DFT results

1. hexagonal zirconium chromium silicide Zr2Cr3Si [P6_3/mmc, hexagonal], neutral Si vacancy (VSi), 36 atoms per supercell: N12 average DOS within approximately ±0.4 eV of the Fermi level 1.051 states/eV per atom
2. tetragonal YIn6 intermetallic [P4/nbm, tetragonal]: TASK average DOS within approximately ±0.4 eV of the Fermi level 0.212 states/eV per atom
3. CrNi14Cu [P4/mmm]: r2SCAN+rVV10 average DOS within approximately ±0.4 eV of the Fermi level 1.157 states/eV per atom, DOS spin polarization near EF -47.30 %, largest local magnetic moment (spin contribution) 2.618 μ_B
4. IrGe4 [P3121], Cr substituting for Ge (site 1 of 3), 1 in 24: DFT-PBEsol average DOS within approximately ±0.4 eV of the Fermi level 0.309 states/eV per atom, DOS spin polarization near EF 10.35 %, cell spin magnetic moment 2.966 μ_B, largest local magnetic moment (spin contribution) 2.974 μ_B
5. monoclinic Ti9In2Pd16 intermetallic [C2/m, monoclinic], pair in the far arrangement: DFT-PBEsol average DOS within approximately ±0.4 eV of the Fermi level 0.524 states/eV per atom, energy change ΔE on forming the pair from isolated defects 0.087 eV
6. hexagonal Y8Ni intermetallic [P-62m, hexagonal]: DFT (r2SCAN) average DOS within approximately ±0.4 eV of the Fermi level 1.148 states/eV per atom
7. hexagonal hafnium cobalt arsenide HfCo6As4 [P-6m2, hexagonal]: HSEsol average DOS within approximately ±0.4 eV of the Fermi level 0.449 states/eV per atom
8. D019 Co3Mo [P6_3/mmc, hexagonal], vanadium on the Co site, 1/18 substitution: DFT-PBEsol average DOS within approximately ±0.4 eV of the Fermi level 1.043 states/eV per atom, DOS spin polarization near EF 0.04 %, cell spin magnetic moment 1.67 μ_B, largest local magnetic moment (spin contribution) 0.282 μ_B